Compound, Symmetry, Functional, Energy of formation [eV per atom]
Li2Ru, Ibam, r²SCAN+rVV10, 0.3
Cs2NaMoBr6, Fm-3m, r²SCAN+rVV10, -1.5